Computed values

harmonic transition-state theory on r2SCAN+rVV10//rev-vdW-DF2 predicts that the reaction Ru(chd)(CO)* → Ru(chd)* + CO* on Ru(10-15) (chd: 1,3-cyclohexadiene) (remark: the same calculation in rev-vdW-DF2 missed its lab check on barriers) has a base-10 logarithm of the forward reaction rate constant in s⁻¹ at 200 °C of 11.3, a base-10 logarithm of the forward reaction rate constant in s⁻¹ at 300 °C of 11.8, a base-10 logarithm of the forward reaction rate constant in s⁻¹ at 400 °C of 12.1 and a log₁₀(k_−1/s⁻¹), reverse step, per site with θ = 1 for each reacting adsorbate, T = 300 °C of 8.3.